DFT results

Q: What does PBEsol+D3(BJ) give for MgGa$_{2}$Ge (space group P4/mmm)?
A: The volume is 17.2 Å³/atom.

Task: estimate the DFT-PBEsol result for Hf$_{4}$RhIn (space group P4/mmm).
Answer: volume 19.9 Å³/atom